## a-InGaZnO4, O atom (bonded to 2 In and 2 Zn at 1.96 to 2.25 Å), defect-free, quenched sample 8
HSE06 on r2SCAN geometries results
remark: such values missed their lab check; a learned potential made the glass
oxygen-17 quadrupolar coupling C_Q: 1.39 MHz